DFT results

CaLa2Ru in C2/m, (100) surface, 18.8 Å film by HSE12 => calculated band gap E$_{g}$ 0.00 eV
GaBP2 in P-4m2 by CAM-B3LYP => calculated max. energy gap near E$_{F}$ 3.879 eV, calculated energy separation between the highest filled and lowest empty states 3.879 eV
D019 InTi$_{3}$ in #194, substitutional gallium impurity at the indium site, substituted fraction x = 1/6 by DFT (r2SCAN) => substitution energy E$_{sub}$ -0.54 eV
orthorhombic PtSi, substitutional rhenium impurity at the platinum site, substituted fraction x = 1/16 by DFT (r2SCAN) (remark: doubtful: the k-mesh, or the interpolation on it, may be too coarse) => a-axis lattice constant 5.577 angstrom, lattice parameter b 3.583 angstrom, unit-cell parameter c 6.009 angstrom
NiPd$_{5}$ (110) in #123, slab thickness = 5.8 Å by hybrid DFT (HSE06) (remark: doubtful: it includes the strain energy of another functional's geometry) => surface formation energy 1.43 J m⁻²
Ga$_{4}$InP$_{4}$As in #8 by DFT-PBEsol => directionally averaged hole effective mass (harmonic mean) 0.174 m₀, shear modulus (VRH average) 45.65 GPa, Young's modulus (Voigt–Reuss–Hill average) 114.4 GPa, Poisson's ratio (Voigt–Reuss–Hill average) 0.254, Vickers hardness H$_{V}$ from an empirical formula 6.893 GPa
zircon-type VBiO$_{4}$, substitutional tungsten impurity at the vanadium site, W doping level: 25% by DFT (r2SCAN) => a-axis lattice constant 7.319 angstrom, unit-cell parameter c 6.609 angstrom, ⟨d$_{NN}$⟩ (dopant site, 4-fold coordination) 1.776 angstrom, change in cell volume per atom 3.042 %
Ga$_{3}$Sr$_{2}$ in #15, substitutional aluminum impurity at the gallium site (site 3 of 3), substituted fraction x = 1/18 by DFT (LDA) (remark: doubtful: it includes the strain energy of another functional's geometry) => substitution energy E$_{sub}$ 0.53 eV
Pd3Ag4 in Immm by DFT (r2SCAN) => density of states within about 0.4 eV of the Fermi energy 0.384 states/eV per atom
Pb$_{2}$SSe (100) in #69, slab thickness = 10.6 Å by DFT (r2SCAN) => conduction band minimum below the vacuum level 4.23 eV
AlYO$_{3}$ perovskite by optB88-vdW => calculated max. energy gap near E$_{F}$ 5.643 eV, calculated energy separation between the highest filled and lowest empty states 5.643 eV
cubic CaSiO$_{3}$ perovskite in #221 by AFQMC => compression modulus 242 GPa; vs lab value: bulk modulus 246 GPa (perovskite, 298 K, extrapolated to zero pressure (unquenchable phase), K0' fixed at 4, XRD compression)